DFT results

Task: estimate the RPBE//rev-vdW-DF2 result for the reaction cyclo[C(C)CCHC(CC)CHCH]* → CCHC(CC)CHCHCC* on Ru(0001) (remark: not checked against measurements).
Answer: energy change of the surface reaction, each species adsorbed on its own -0.15 eV

Q: What does r2SCAN meta-GGA give for As on Si's site next to Zr on Si's site in α-quartz SiO2 (P3221) (charge +1) (remark: such values missed their lab check)?
A: The initial-state chemical shift of the oxygen 1s binding energy, referenced to the perfect lattice, for the atom with the higher value of 2 distinct kinds lying 3.0 Å from the centre of the defect is 2.37 eV, the initial-state shift in O 1s core-electron binding energy (ΔCEBE) from its perfect-crystal value, for a single atom 3.1 Å from the defect center is 0.47 eV, the initial-state shift in Si 2p core-electron binding energy (ΔCEBE) from its perfect-crystal value, for a single atom 3.4 Å from the defect center is 1.28 eV, the initial-state shift in Si 2p core-electron binding energy (ΔCEBE) from its perfect-crystal value, for a single atom 3.6 Å from the defect center is 0.50 eV, the initial-state shift in Si 2p core-electron binding energy (ΔCEBE) from its perfect-crystal value, for a single atom 3.9 Å from the defect center is 1.17 eV and the initial-state shift in Si 2p core-electron binding energy (ΔCEBE) from its perfect-crystal value, for a single atom 4.1 Å from the defect center is 0.43 eV.

Task: estimate the rev-vdW-DF2 result for Al(Me-amd)(C2H5)2* dissociation into Al(Me-amd)(C2H5)* and C2H5* on Al/Ni-terminated NiAl(110) (Me-amd: N,N'-dimethylacetamidinate).
Answer: length of the breaking Al-C bond in the transition state 2.48 angstrom, magnitude of the TS imaginary frequency with the slab atoms held fixed 74 cm^-1, net Bader charge on the adsorbate in the activated complex -0.31 e and zero-point vibrational energy correction to the forward reaction barrier -0.04 eV

Task: estimate the B2GP-PLYP-D3(BJ)//ωB97X-D3(BJ) result for the splitting of a free GaH2I molecule into neutral GaHI and H fragments (remark: not checked against measurements).
Answer: ΔE_diss(0 K) 3.17 eV

Q: What does HSE06 hybrid DFT give for an Al-on-Ge substitution in orthorhombic germanium monoselenide?
A: The nearest-neighbour Al–Se distance, charge state +1 is 2.35 angstrom, the off-centre displacement of the Al atom at charge +1 is 0.62 angstrom, the nearest-neighbour Al–Se distance, charge state 0 is 2.45 angstrom, the off-centre displacement of the Al atom at charge 0 is 0.16 angstrom, the nearest-neighbour Al–Se distance, charge state -1 is 2.49 angstrom and the off-centre displacement of the Al atom at charge -1 is 0.17 angstrom.

Q: What does r2SCAN+rVV10 with HSE06 band edges give for a K-on-B substitution in hexagonal boron nitride (remark: a further charge may be stable)?
A: The highest stable defect charge state is 0.00 e and the minimum stable charge state is -2 e.

Q: What does LAK on r2SCAN geometries give for an O atom (of a hydroxyl; neighbours Ga at 2.07 Å (which has 5 O), In at 2.24 Å (6 O), In at 2.26 Å (6 O); H at 0.978 Å; 0.98 Å from the defect) at interstitial H (charge +1; as a hydroxyl; nearest metals In at 2.4 Å, Ga at 2.5 Å, In at 2.6 Å, Ga at 3.0 Å and Ga at 3.4 Å) in amorphous In-Ga oxide (In:Ga = 1:5) (remark: such values missed their lab check; a learned potential made the glass)?
A: The nuclear quadrupole coupling constant C_Q of ¹⁷O is -5.58 MHz and the asymmetry ηQ of the quadrupole coupling tensor is 0.19.

Task: estimate the PBE0-D3(BJ) result for the gas-phase reaction LaPh3 → LaPh2 + Ph.
Answer: d(La-C) to the leaving ligand in the reactant 2.446 angstrom, total bond order to the leaving ligand (Wiberg-Mayer analysis) 0.78, compliance-based force constant of the bond that breaks 140 N/m, Bader charge of the leaving ligand in the reactant -0.64 e and vertical electronic dissociation energy (unrelaxed fragments) 342 kJ mol⁻¹

Task: estimate the transition-state theory on rev-vdW-DF2//r2SCAN+rVV10 result for the reaction O-H* + HfCl4 → O-HfCl3* + HCl at a full inhibitor layer of butanethiol (bound by BuSH + OH* → C4H9S* + H2O; 3.1 per nm²) on OH-terminated amorphous Ta2O5 (4.7 OH nm⁻²) (supercell area 1.27 nm², p_gas = 10 Pa) (remark: not checked against measurements; an unconfirmed saddle; one patch of a glass that a learned potential made; the slab has a lower form; with estimated vibrations).
Answer: log10 of the site-normalized net reaction rate in s⁻¹ at 150 °C, with competing channels neglected 4.0, log10 of the site-normalized net reaction rate in s⁻¹ at 250 °C, with competing channels neglected 3.8 and log10 of the site-normalized net reaction rate in s⁻¹ at 350 °C, with competing channels neglected 3.3

Q: What does PBEsol + Boltzmann transport with a constant mean free path give for Heusler SnNi2Li (DFT-r2SCAN optimised crystal structure) (remark: not checked against measurements; the lattice has imaginary phonons at 295 K in one or more functionals)?
A: The transverse orbital magnetoresistance Δρ/ρ at Bλ = 100 T nm (averaged over three axes) is 1.0 %, the transverse orbital magnetoresistance Δρ/ρ at Bλ = 1000 T nm (averaged over three axes) is 21 %, the longitudinal orbital MR (three-axis average, field × mean free path = 100 T nm) is 0.12 % and the longitudinal orbital MR (three-axis average, field × mean free path = 1000 T nm) is 3.8 %.

Task: estimate the rev-vdW-DF2//r2SCAN+rVV10 result for an inhibitor layer of butylamine (bound by BuNH2 → C4H10N* + ½ H2) on clean W(110) surface (A = 1.48 nm² per cell) (remark: r2SCAN+rVV10 missed its lab check on layers' densities and losses; this form may be reached only by further steps).
Answer: mean reaction energy of the molecules added between 0 and 0.7 per nm² -1.68 eV, mean reaction energy of the molecules added between 0.7 and 1.3 per nm² -1.66 eV, mean reaction energy of the molecules added between 1.3 and 2 per nm² -1.64 eV, mean reaction energy of the molecules added between 2 and 2.7 per nm² -1.70 eV, mean reaction energy of the molecules added between 2.7 and 3.4 per nm² -1.52 eV and mean reaction energy of the molecules added between 3.4 and 4 per nm² -1.69 eV

Q: What does r2SCAN with half a core hole give for an O atom (neighbours Zn at 1.89 Å (which has 4 O), Zn at 1.94 Å (4 O), In at 2.08 Å (5 O)) in amorphous In-Ga-Zn oxide (In:Ga:Zn = 2:1:2) (defect-free, quenched sample 1, 1 eV broadening, energy scale calibrated to ZnO's measured peak) (remark: such values missed their lab check; a learned potential made the glass)?
A: The O K-edge absorption onset at a cross section of 0.25 Mb is 531.17 eV, the O K-edge XAS centroid (528–548 eV) is 538.44 eV, the X-ray absorption peak energy Ep (O K edge, 1st of 2 peaks) is 534.6 eV and the hν at the 2nd of 2 O K-edge absorption maxima is 537.2 eV.

Task: estimate the CCSD(T)//ωB97X-D3(BJ) result for the gas-phase dissociative electron attachment e⁻ + GaMe(iBu) → GaMe + iBu⁻ (remark: not checked against measurements).
Answer: 0 K thermochemical limit for the reaction 1.17 eV

Task: estimate the PBEsol ΔSCF on r2SCAN+rVV10 geometries result for a surface Co atom (bonded to 7 Si, and to Cl of the adsorbate; 0.5 Å below the adsorbate-free surface's top heavy atom) beside reacted Si2Cl6 (split into Cl5Si2 (on Co) and Cl (on Co and Si)) on clean Si-Co-Si trilayer-terminated CoSi2(111) (0.91 nm⁻² coverage) (remark: its lab check passed, but had no case like this; other products may be lower).
Answer: EB(Co 2p3/2) − EB(substrate Co 2p3/2) -0.28 eV

Task: estimate the DFT (PBEsol) result for Co_3/RuO2(110) (clean surface) (remark: the slab's magnetism may be an artefact; the same calculation in r2SCAN+rVV10 missed its lab check; reactions weren't searched for, so a lower one may exist).
Answer: ΔE (surface-bond-breaking vs lowest-energy intact configuration) -0.21 eV

Q: What does B2GP-PLYP-D3(BJ)//ωB97X-D3(BJ) give for the reaction HfF2(OH)(g) + e⁻ → HfF2⁺(g) + OH(g) + 2e⁻ (remark: not checked against measurements)?
A: The 0 K thermochemical limit for the reaction is 13.25 eV.

Q: What does ωB97M-V//r2SCAN+rVV10 give for the reaction Hf* + F* + C2H6(g) → Hf(C2H5)* + HF(g) at a top Hf atom (originally bonded to 5 F and 1 O) on amorphous HfO2 with 6.7 F per nm² (1.19 nm² cell) (remark: not checked against measurements; one patch of a glass that a learned potential made; the surface is metastable, as it has a lower form)?
A: The ΔE of ligand uptake is 2.30 eV.

Task: estimate the r2SCAN meta-GGA result for H_i in a-In-Ga-Zn-O (In:Ga:Zn = 2:1:1) (in charge state +1, bonded as H–O(Zn)(In)2 with O–Zn 2.00 Å and O–In 2.18, 2.25 Å, next O 1.64 Å from H) (remark: a learned potential made the glass; this method's wavenumbers just missed their lab check).
Answer: harmonic O–H stretch wavenumber 2888 cm^-1, oxygen–hydrogen bond length 1.007 angstrom and q_Bader(H) 0.62 e

Task: estimate the ωB97X-D3(BJ) result for gaseous ScFCl2⁺ (doublet, cation of: dichlorofluoroscandium).
Answer: Hirshfeld charge on Sc 1.07 e, Hirshfeld charge on F -0.22 e, Hirshfeld charge on each Cl atom 0.08 e, net Hirshfeld spin population at the Sc site 0.00, net Hirshfeld spin population at the F site 0.00 and Hirshfeld spin population per Cl atom 0.50

Task: estimate the PBE0-D3(BJ) on r2SCAN+rVV10 geometries result for one N2 molecule in methyl-terminated OSG (SiCOH) with Me/Si ≈ 0.33 (Si30C10O55H30 cell) (lowest-energy site in one cell, centered 3.24 Å from the nearest atom of the pristine glass, shortest contact N–H 2.99 Å) (remark: not checked against measurements; the glass is a bond-switching model).
Answer: solution energy (relative to the free gas, negative if bound) -0.29 eV

Task: estimate the ωB97M-V/SMD//B3LYP-D4 with 12 explicit outer waters result for [CoF2(OH)(H2O)3](aq) (octahedral, S = 0).
Answer: total intrinsic atomic orbital (IAO) charge on the outer waters 0.08 e

Task: estimate the transition-state theory on r2SCAN+rVV10 result for a single Ag adatom on bare α-Al2O3(0001) (remark: this method missed its lab check on barriers; the prefactor is assumed, and may be tenfold off; only a scale, as the barrier is under 3 kT).
Answer: k_hop per path along the easiest direction (T = 250 °C) 5.6e+11 s⁻¹ and k_hop per path along the easiest direction (T = 400 °C) 1.4e+12 s⁻¹

Task: estimate the LAK on r2SCAN geometries result for a Ga atom (bonded to 4 O; 3.62 Å from the defect) at an O vacancy (charge 0; the missing O was bonded to 1 In, 1 Ga and 1 Zn; nearest metals Ga at 1.6 Å, Zn at 1.8 Å, In at 2.0 Å, Zn at 3.4 Å and Ga at 3.5 Å) in amorphous In-Ga-Zn oxide (In:Ga:Zn = 1:2:1) (remark: such values missed their lab check; a learned potential made the glass).
Answer: NQCC C_Q for Ga-71 19.4 MHz

Q: What does HSE06 hybrid DFT give for the N-for-O substitution in amorphous Ga-Zn oxide with 2 Ga to every 1 Zn (on a fourfold-coordinated O site with Ga (1.85, 2.03 Å) and Zn (2.12, 2.15 Å) neighbors in the defect-free host) (remark: a learned potential made the glass; not checked against measurements, and a related check on crystals missed; a single hole may be bound too weakly; one site in one model; includes a lasting rearrangement of the glass)?
A: The charge-state transition level (+1/0) under the CBM is 1.01 eV and the charge-state transition level (+1/0) referenced to the VBM is 1.83 eV.

Q: What does r2SCAN+rVV10//rev-vdW-DF2 give for OH-covered Si-terminated MnP-type RhSi(011) (cell setting b < a < c) (in-plane cell area 1.58 nm²) (remark: not checked against measurements; the surface itself rearranges; at best metastable in rev-vdW-DF2; lies above a mixture of thinner and denser layers in rev-vdW-DF2)?
A: The E_f per adsorbate at 13.3 nm⁻² (average, referenced to H2O(g) and H2(g)) is -0.71 eV.

Task: estimate the ωB97X-D3(BJ) result for the reactant-side complex (gas-phase protolysis, CuCl + HI → CuI + HCl) (spin-zero state).
Answer: relative entropy at 298 K and 1 bar (vs. separated reactants) -114.8 J/(mol K) and net Hirshfeld charge on the first reactant moiety -0.24 e

Task: estimate the ωB97M-V//ωB97X-D3(BJ) result for gaseous TeO2(OH) (name: hydroxodioxotellurium).
Answer: O 2p character of the excess-electron orbital in the relaxed anion 78 %, Te 5p character of the excess-electron orbital in the relaxed anion 8 %, Te 5s character of the excess-electron orbital in the relaxed anion 8 %, excess-electron orbital weight outside the occupied free-atom shells (relaxed anion) 5 % and RMS radius of the excess-electron orbital in the relaxed anion 1.8 angstrom

Task: estimate the r2SCAN on r2SCAN+rVV10 geometries result for intact adsorbed SiH2Cl2 on clean Cu(111) surface (1.14 nm⁻² coverage).
Answer: work function Φ of the adsorbate/substrate system 4.96 eV

Q: What does rev-vdW-DF2//r2SCAN+rVV10 give for MoO2Cl2 on a clean germanium (100) surface, p(2×2) reconstruction with asymmetric (buckled) dimers (molecularly adsorbed at 0.78 per nm²) (remark: the same calculation in r2SCAN+rVV10 missed its lab check)?
A: The adsorption energy (negative if bound) is -1.22 eV.

Q: What does optB88-vdW//rev-vdW-DF2 give for the surface reaction N2H4(ads) + I(ads) → NH2NH(ads) + HI(ads) on Mo(110) (remark: the same calculation in rev-vdW-DF2 missed its lab check)?
A: The activation energy Ea (reference: reactants adsorbed separately) is 2.02 eV.

Task: estimate the r2SCAN ΔSCF result for an O atom (neighbours Zn at 1.88 Å (which has 3 O), Zn at 1.89 Å (4 O), Zn at 2.08 Å (4 O), In at 2.17 Å (5 O)) in low-density amorphous InGaZnO4 (5.24 g/cm³) (quenched structure 1, no defects) (remark: not checked against measurements; a learned potential made the glass).
Answer: ΔBE(O 1s) relative to the O mean in the defect-free film 0.39 eV

Q: What does r2SCAN+rVV10//rev-vdW-DF2 give for adsorbed NbCl5 on Si-terminated NbSi2(10-12) (remark: the same calculation in rev-vdW-DF2 missed its lab check on binding energies)?
A: The ΔG of adsorption at 200 °C and a pressure of 10 Pa, harmonic adsorbate model is -1.19 eV, the ΔG of adsorption at 300 °C and a pressure of 10 Pa, harmonic adsorbate model is -0.90 eV and the ΔG of adsorption at 400 °C and a pressure of 10 Pa, harmonic adsorbate model is -0.62 eV.